Crystal, Symmetry, System, Theory, Result
NbTl3Se4, "I-43m, no. 217", -, G₀W₀@r2SCAN, minimum eigenvalue of the G0W0 electron effective mass tensor 1.59 m_0; electron effective mass m* from one-shot GW along the axis of largest mass 1.59 m_0
MgPo, "R-3m, no. 166", "start: r²SCAN, carriers: electrons", G₀W₀@r2SCAN, minimum eigenvalue of the G0W0 electron effective mass tensor 0.05 m_0; electron effective mass m* from one-shot GW along the axis of largest mass 0.05 m_0; assured conduction-band density of states effective mass in the G0W0 approximation 0.04 m_0; n-type Fermi surface complexity factor Nv*K* from G0W0 0.9; assured n-type complexity factor calculated with G0W0 0.9
InSiPS, "P6_3mc, no. 186", "start: r²SCAN, carriers: electrons", G₀W₀@r2SCAN, minimum eigenvalue of the G0W0 electron effective mass tensor 0.29 m_0; electron effective mass m* from one-shot GW along the axis of largest mass 1.74 m_0; assured conduction-band density of states effective mass in the G0W0 approximation 2.65 m_0; n-type Fermi surface complexity factor Nv*K* from G0W0 16.8; assured n-type complexity factor calculated with G0W0 16.8
MoYB4, "Pbam, no. 55", "start: r²SCAN, carriers: electrons", G₀W₀@r2SCAN, minimum eigenvalue of the G0W0 electron effective mass tensor 0.44 m_0; electron effective mass m* from one-shot GW along the axis of largest mass 0.64 m_0; assured conduction-band density of states effective mass in the G0W0 approximation 1.43 m_0; n-type Fermi surface complexity factor Nv*K* from G0W0 4.7; assured n-type complexity factor calculated with G0W0 4.7